DFT results

titanium sesquioxide (No. 229) was studied in DFT (r2SCAN), where its density equals 4.32 g/cm³, its energy above competing phases equals 76 meV/atom, its cohesive energy equals 6.65 eV/atom and its states at Fermi level equals 0.46 per eV per atom. Experimentally, Ti2O3 (R-3c) has a density of 4.56 g/cm³ and a cohesive energy of 6.666 eV per atom. Within hybrid DFT (HSE06), Zr2(PO2F2)2(PO3F)(PO4)F (No. 11) is found to have a calculated least direct gap of 6.37 eV. Within hybrid DFT (HSE06), double perovskite Sr2AlSbO6 is found to have a calculated least direct gap of 4.23 eV. La4O5 (No. 10) was studied in DFT (r2SCAN), where its volume equals 19.2 Å³/atom. MgFe3O4 (No. 10) was studied in r2SCAN+U, where its shear modulus equals 65 GPa and its Young's modulus equals 172 GPa. Within DFT (PBEsol), CaLaCo2Ru2 (No. 44) is found to have a shear modulus of 31 GPa and a Young's modulus of 86 GPa. Zr2Co2In (No. 127) was studied in DFT (r2SCAN), where its shear modulus equals 61 GPa and its Young's modulus equals 157 GPa. Within DFT (r2SCAN), ScTi2C2N (No. 156) is found to have a net moment of 0.00 μB/atom. Within r2SCAN+rVV10, Zn2SnSb2(20-1) surface (No. 12) is found to have a surface energy of 0.63 J/m2. Within DFT (r2SCAN), MnNiSi (No. 189) (remark: the magnetic order is undecided) is found to have a largest atomic moment of 3.31 μB, a magnetisation of 1.05 T, a size of the spin polarisation at Fermi level of 16 % and a lead of parallel spins over the best other order of 1 meV per magnetic atom. In the lab, MnNiSi (orthorhombic Co2P type, Pnma) shows a saturation moment per atom of 0.837 μB (powder, Faraday method). Ca2TaWO6(011) surface (No. 14) was studied in DFT (r2SCAN), where its surface energy equals 1.32 J/m2. Sc2AlN3 (No. 36) was studied in DFT (r2SCAN), where its density equals 4.02 g/cm³, its energy above competing phases equals 57 meV/atom and its cohesive energy equals 6.27 eV/atom. Within hybrid DFT (HSE06), zirconium(IV) nitride (No. 63) is found to have a calculated least direct gap of 0.94 eV. In experiments on Zr3N4 (cubic Th3P4 type, I-43d), the band gap is 1.6 eV (direct; spectroscopy combined with theory, soft X-ray spectroscopy). Within r2SCAN+rVV10, Bi2CrS4 (P3) is found to have a density of 6.02 g/cm³, an energy above competing phases of 78 meV/atom, a cohesive energy of 3.60 eV/atom and a states at Fermi level of 0.05 per eV per atom. RbGdCdSe3 (No. 63) was studied in hybrid DFT (HSE06), where its calculated band gap equals 3.00 eV. Within r2SCAN+rVV10, Ru3Se5F2 (No. 4) is found to have an energy of formation of -0.84 eV/atom.